HSE gives C on O's site next to Mg on Hf's site in monoclinic HfO2 (P21/c) (in its lowest form at each charge) (remark: the supercell may bias an open shell's anisotropy; its two charges lie on unlike sites or axes; not checked against measurements) a (+1/0) charge transition level above the VBM at -1.5% hydrostatic volume change of 3.600 eV, a Fermi level above E_V at which the stable charge state changes between +1 and 0, with -2% biaxial strain in the (001) plane of 3.636 eV, a (+1/0) charge transition level above the VBM at -1% strain under uniaxial stress along [100] of 3.559 eV and a (+1/0) charge transition level above the VBM at +1% strain under uniaxial stress along [100] of 3.526 eV.
HSE predicts that substitutional Zn on the Si site (Zn_{Si}) in β-silicon carbide (most favourable atomic arrangement for each defect charge) (remark: not checked against measurements) has a (-1/-2) charge transition level above the VBM at -1.5% hydrostatic volume change of 1.352 eV, a (-1/-2) charge transition level above the VBM at +1.5% hydrostatic volume change of 1.336 eV, an E_v-referenced -1/-2 charge-state transition energy at -2% biaxial strain in the (001) plane, most favourable orientation of 1.311 eV, an E_v-referenced -1/-2 charge-state transition energy at +2% biaxial strain in the (001) plane, most favourable orientation of 1.201 eV, a thermodynamic transition level (-1/-2) relative to the valence band maximum, uniaxial stress along [110] giving -1% strain, energetically preferred orientation of 1.307 eV and a thermodynamic transition level (-1/-2) relative to the valence band maximum, uniaxial stress along [110] giving +1% strain, energetically preferred orientation of 1.319 eV.
HSE predicts that a Zn–Cu defect pair (Zn_{Si}–Cu_{i}) in silicon (Si) (most favourable atomic arrangement for each defect charge) has a (0/-1) charge transition level above the VBM at -1.5% hydrostatic volume change of 0.362 eV, a (0/-1) charge transition level above the VBM at +1.5% hydrostatic volume change of 0.377 eV, an E_v-referenced 0/-1 charge-state transition energy at -2% biaxial strain in the (001) plane, most favourable orientation of 0.339 eV, an E_v-referenced 0/-1 charge-state transition energy at +2% biaxial strain in the (001) plane, most favourable orientation of 0.271 eV, a thermodynamic transition level (0/-1) relative to the valence band maximum, uniaxial stress along [110] giving -1% strain, energetically preferred orientation of 0.343 eV and a thermodynamic transition level (0/-1) relative to the valence band maximum, uniaxial stress along [110] giving +1% strain, energetically preferred orientation of 0.352 eV.
HSE predicts that an O–Si defect pair (O_{N}–Si_{N}) in β-silicon nitride (P63/m) (most favourable atomic arrangement for each defect charge) (remark: the supercell may bias an open shell's anisotropy; not checked against measurements) has a (-1/-2) charge transition level above the VBM at -1.5% hydrostatic volume change of 4.305 eV, a (-1/-2) charge transition level above the VBM at +1.5% hydrostatic volume change of 4.319 eV, a thermodynamic transition level (-1/-2) relative to the valence band maximum, uniaxial stress along [100] giving -1% strain, energetically preferred orientation of 4.404 eV and a thermodynamic transition level (-1/-2) relative to the valence band maximum, uniaxial stress along [100] giving +1% strain, energetically preferred orientation of 4.252 eV.
HSE gives substitutional Na on the In site (Na_{In}) in indium phosphide (InP) (most favourable atomic arrangement for each defect charge) a (-1/-2) charge transition level above the VBM at -1.5% hydrostatic volume change of 0.515 eV, a (-1/-2) charge transition level above the VBM at +1.5% hydrostatic volume change of 0.524 eV, an E_v-referenced -1/-2 charge-state transition energy at -2% biaxial strain in the (001) plane, most favourable orientation of 0.452 eV, an E_v-referenced -1/-2 charge-state transition energy at +2% biaxial strain in the (001) plane, most favourable orientation of 0.406 eV, a thermodynamic transition level (-1/-2) relative to the valence band maximum, uniaxial stress along [110] giving -1% strain, energetically preferred orientation of 0.479 eV and a thermodynamic transition level (-1/-2) relative to the valence band maximum, uniaxial stress along [110] giving +1% strain, energetically preferred orientation of 0.498 eV.
HSE gives substitutional N on the O site (N_{O}) in sapphire (alumina) (most favourable atomic arrangement for each defect charge) (remark: the spin is unsure; the supercell may bias an open shell's anisotropy; not checked against measurements) a (+1/0) charge transition level above the VBM at -1.5% hydrostatic volume change of 1.242 eV, a (+1/0) charge transition level above the VBM at +1.5% hydrostatic volume change of 1.308 eV, a Fermi level above E_V at which the stable charge state changes between +1 and 0, with -2% biaxial strain in the (001) plane of 1.036 eV, a Fermi level above E_V at which the stable charge state changes between +1 and 0, with +2% biaxial strain in the (001) plane of 1.304 eV, a thermodynamic transition level (+1/0) relative to the valence band maximum, uniaxial stress along [100] giving -1% strain, energetically preferred orientation of 1.242 eV and a thermodynamic transition level (+1/0) relative to the valence band maximum, uniaxial stress along [100] giving +1% strain, energetically preferred orientation of 1.279 eV.
HSE predicts that a N–C defect pair (N_{C}–C_{i}) in carbon (C) (Fd-3m) (most favourable atomic arrangement for each defect charge) has a (0/-1) charge transition level above the VBM at -1.5% hydrostatic volume change of 4.024 eV, a (0/-1) charge transition level above the VBM at +1.5% hydrostatic volume change of 4.009 eV, an E_v-referenced 0/-1 charge-state transition energy at -2% biaxial strain in the (001) plane, most favourable orientation of 3.777 eV, an E_v-referenced 0/-1 charge-state transition energy at +2% biaxial strain in the (001) plane, most favourable orientation of 3.702 eV, a thermodynamic transition level (0/-1) relative to the valence band maximum, uniaxial stress along [110] giving -1% strain, energetically preferred orientation of 3.927 eV and a thermodynamic transition level (0/-1) relative to the valence band maximum, uniaxial stress along [110] giving +1% strain, energetically preferred orientation of 3.936 eV.
HSE gives a Mg–H defect pair (Mg_{Al}–H_{i}) in aluminum nitride (AlN) (most favourable atomic arrangement for each defect charge) (remark: the pair may not be bound; not checked against measurements) a (0/-2) charge transition level above the VBM at -1.5% hydrostatic volume change of 4.016 eV, a (0/-2) charge transition level above the VBM at +1.5% hydrostatic volume change of 3.965 eV, a Fermi level above E_V at which the stable charge state changes between 0 and -2, with -2% biaxial strain in the (001) plane of 4.196 eV, a Fermi level above E_V at which the stable charge state changes between 0 and -2, with +2% biaxial strain in the (001) plane of 3.765 eV, a thermodynamic transition level (0/-2) relative to the valence band maximum, uniaxial stress along [100] giving -1% strain, energetically preferred orientation of 4.038 eV and a thermodynamic transition level (0/-2) relative to the valence band maximum, uniaxial stress along [100] giving +1% strain, energetically preferred orientation of 3.958 eV.
HSE gives a N–vacancy defect pair (N_{O}–V_{O}) in IGZO (InGaZnO4) (P2/m) (cation-ordered supercell, global-minimum configuration found per charge state) (remark: the pair may not be bound; the supercell may bias an open shell's anisotropy; its two charges lie on unlike sites or axes; it may have changed its form; not checked against measurements) a (+2/+1) charge transition level above the VBM at -1.5% hydrostatic volume change of 1.003 eV.
HSE gives a vacancy–H defect pair (V_{Ga}–H_{i}) in gallium nitride (GaN) (most favourable atomic arrangement for each defect charge) (remark: not checked against measurements) a (-1/-2) charge transition level above the VBM at -1.5% hydrostatic volume change of 1.775 eV, a (-1/-2) charge transition level above the VBM at +1.5% hydrostatic volume change of 1.770 eV, a Fermi level above E_V at which the stable charge state changes between -1 and -2, with -2% biaxial strain in the (001) plane of 1.738 eV, a Fermi level above E_V at which the stable charge state changes between -1 and -2, with +2% biaxial strain in the (001) plane of 1.663 eV, a thermodynamic transition level (-1/-2) relative to the valence band maximum, uniaxial stress along [100] giving -1% strain, energetically preferred orientation of 1.730 eV and a thermodynamic transition level (-1/-2) relative to the valence band maximum, uniaxial stress along [100] giving +1% strain, energetically preferred orientation of 1.733 eV.
HSE gives substitutional Pb on the Zr site (Pb_{Zr}) in monoclinic zirconia (most favourable atomic arrangement for each defect charge) (remark: the supercell may bias an open shell's anisotropy; not checked against measurements) a (+1/0) charge transition level above the VBM at -1.5% hydrostatic volume change of 0.302 eV, a (+1/0) charge transition level above the VBM at +1.5% hydrostatic volume change of 0.343 eV, a Fermi level above E_V at which the stable charge state changes between +1 and 0, with -2% biaxial strain in the (001) plane of 0.371 eV, a Fermi level above E_V at which the stable charge state changes between +1 and 0, with +2% biaxial strain in the (001) plane of 0.343 eV, a (+1/0) charge transition level above the VBM at -1% strain under uniaxial stress along [100] of 0.328 eV and a (+1/0) charge transition level above the VBM at +1% strain under uniaxial stress along [100] of 0.321 eV.
HSE predicts that B in an interstitial position (B_{i}) in zinc-blende Si0.5Ge0.5 (alloy with ordered site occupancies, energetically preferred defect structure taken separately for each charge) (remark: not checked against measurements) has a (+1/-1) charge transition level above the VBM at -1.5% hydrostatic volume change of 0.662 eV, a (+1/-1) charge transition level above the VBM at +1.5% hydrostatic volume change of 0.643 eV, an E_v-referenced +1/-1 charge-state transition energy at -2% biaxial strain in the (001) plane, most favourable orientation of 0.524 eV, an E_v-referenced +1/-1 charge-state transition energy at +2% biaxial strain in the (001) plane, most favourable orientation of 0.395 eV, a thermodynamic transition level (+1/-1) relative to the valence band maximum, uniaxial stress along [110] giving -1% strain, energetically preferred orientation of 0.551 eV and a thermodynamic transition level (+1/-1) relative to the valence band maximum, uniaxial stress along [110] giving +1% strain, energetically preferred orientation of 0.542 eV.